Calculated properties

formula & symmetry & functional & lowest optical phonon at the zone centre (negative if imaginary) [cm⁻¹] & mean lattice thermal conductivity at 300 K [W/(m K)] & lattice thermal conductivity across the c axis at 300 K [W/(m K)] & lattice thermal conductivity along the c axis at 300 K [W/(m K)] & mean lattice thermal conductivity at 300 K with a single isotope of each element [W/(m K)] \\
\hline
magnesium cadmium lead phosphide (MgCdPb$_2$P$_4$) & I$\bar{4}$ & PET-MAD-S 1.6 (machine-learned potential) & 55.99 & 11.21 & 11.32 & 10.98 & 11.41 \\